SrSnF₄ (P4/nmm, no. 129) was studied in the RPA on parting layers (on PBEsol's orbitals, with r2SCAN+rVV10's spacing and relaxation), where its E_exf (RPA) equals 11.3 meV/Å².

An O monovacancy in Y₃AlO₆ (R3̄, no. 148) was studied in r2SCAN, against HSE06's band edges, where its oxygen vacancy donor level below the conduction band minimum equals 2.08 eV and its defect acceptor level above the valence band edge equals 5.72 eV.

Within r²SCAN, the RbCr₃O₅ (001) surface (P2₁/m, no. 11) (remark: on (001), next to Cr) is found to have a r2SCAN energy of H₂ fragments coadsorbed on neighboring sites of 1.33 eV.

LiBiMg₇Sn₃O₁₆ (P1, no. 1) was studied in r²SCAN, where its bulk modulus equals 129 GPa.